Computed values

At the the Boltzmann equation for a metal (r2SCAN, scaled by Ziman's formula, with PBEsol's spin-orbit correction) level, Ba3Ir [P63/mcm] shows a phonon contribution to the resistivity at 77 K from Ziman's formula with the r2SCAN functional and any spin-orbit coupling (SOC) correction of 11.13 micro-ohm cm.